Calculated properties

RhAgCo6Ir4 (Fmm2) by r2SCAN meta-GGA (remark: doubtful: it includes the strain energy of another functional's geometry) → mixing energy relative to Ir2Co3Ag and Ir2Co3Rh in the Pmm2 structure 12.16 meV per atom